{"compound": "L12 Ni3Pt", "space_group": "No. 221", "method": "r2SCAN", "cell volume per atom [Å3/atom]": 11.9}
{"compound": "orthorhombic Be2Ge3O8", "space_group": "No. 31", "method": "r2SCAN", "cell volume per atom [Å3/atom]": 8.6}